Calculated properties

Compound  Case  Functional  Remark  Result
4H-SiC(11-20) with an overlayer of SiO2  Si atom (bonded to 2 O at 1.64 to 1.66 Å, 1 C at 1.97 Å and 1 Si at 2.52 Å; 1.3 Å from the defect's centre; 0.8 Å into the amorphous SiO2 from the interface) at an O vacancy with added H (charge -1; 0.8 Å into the amorphous SiO2 from the interface) in a stack  HSE06 ΔSCF  atoms' shifts narrowly missed their lab check; one small model of the interface; its carriers may lie in a trap of the stack's own; the passivant doesn't stay bonded at the defect; the frozen core made Si's shifts 12% too large in test molecules; includes this model's interface dipole  Si 2p binding energy minus its average over interior sites of the 4H-SiC without the defect 0.24 eV
Si(111)–SiO2 interface  Si atom (bonded to 1 H at 1.50 Å and 4 O at 1.65 to 1.78 Å; bonded to the added H; 5.1 Å into the amorphous SiO2 from the other interface) at interstitial H (charge -1; 6.0 Å into the amorphous SiO2 from the interface) in a stack  HSE06 ΔSCF  atoms' shifts narrowly missed their lab check; one small model of the interface; the frozen core made Si's shifts 12% too large in test molecules; includes this model's interface dipole  Si 2p core-level binding-energy shift ΔE_B from the average peak position inside the pristine silicon 1.80 eV